DFT results

r2SCAN meta-GGA gives Nb₄Fe₅Ge in P4/mmm a density of states within about 0.2 eV of the Fermi level of 0.852 states/eV per atom, a spin polarisation near the Fermi level of 25.26 % and a largest spin moment on one atom of 2.426 μB. DFT-LDA predicts that eta-AuSn₄ in Ccce (+3.6% shear strain between [001] and [100]) has a density of states within about 0.2 eV of the Fermi level of 0.430 states/eV per atom, an energy relative to the unstrained cell of 4.376 meV/atom and a shear stress of 1.504 GPa. DFT (PBEsol) predicts that Mo₄CuGeC₂ in P6̄m2 has a density of states within about 0.2 eV of the Fermi level of 0.592 states/eV per atom, a shear modulus (Hill average) of 90.13 GPa, a Young's modulus (Hill average) of 238.4 GPa, an elastic constant C11 of 353.1 GPa, an elastic constant C12 of 137.8 GPa and an elastic constant C13 of 185.1 GPa. r2SCAN meta-GGA gives MgTi₃Ru₄ in R3̄m (on the lattice of MgTi3Fe4) a density of states within about 0.2 eV of the Fermi level of 0.643 states/eV per atom, a shear modulus (Hill average) of 93.57 GPa, a Young's modulus (Hill average) of 245.4 GPa, an elastic constant C11 of 341.7 GPa, an elastic constant C12 of 153.7 GPa and an elastic constant C13 of 164.3 GPa. DFT-LDA predicts that TaW3C2N2 in Cm (+1.6% uniaxial strain along [001]) has a density of states within about 0.2 eV of the Fermi level of 0.231 states/eV per atom. revTPSS predicts that Rh₇Sn₃ in C2/m (at 3 GPa) has a density of states within about 0.2 eV of the Fermi level of 0.604 states/eV per atom. DFT (PBEsol) predicts that TiCo₃Al₅ in Imm2 has a density of states within about 0.2 eV of the Fermi level of 0.619 states/eV per atom. SCAN+rVV10 gives Mn₄PtPdNi₂ in Cmmm (at 10 GPa) a density of states within about 0.2 eV of the Fermi level of 0.580 states/eV per atom, a spin polarisation near the Fermi level of 9.34 % and a largest spin moment on one atom of 3.563 μB. r2SCAN meta-GGA predicts that Ti4Al3 in P6/mmm (+1% uniaxial strain along [11-20]) has a density of states within about 0.2 eV of the Fermi level of 0.538 states/eV per atom, an energy relative to the unstrained cell of 1.270 meV/atom and a uniaxial stress, positive in tension of 2.471 GPa. DFT-LDA gives Cu₇Cd in Fm3̄m (at 5 GPa) a density of states within about 0.2 eV of the Fermi level of 0.300 states/eV per atom. r2SCAN meta-GGA predicts that Nb₄VRh₅ in P4/mmm (+1.5% biaxial strain in the (001) plane) has a density of states within about 0.2 eV of the Fermi level of 0.912 states/eV per atom and a mean in-plane stress, positive in tension of 5.024 GPa. r²SCAN-L predicts that Rh in Fm-3m (+1% uniaxial strain along [110]) has a density of states within about 0.2 eV of the Fermi level of 1.410 states/eV per atom, a mean Fermi velocity of 5.732 10⁵ m/s, an energy relative to the unstrained cell of 1.774 meV/atom and a uniaxial stress, positive in tension of 3.881 GPa.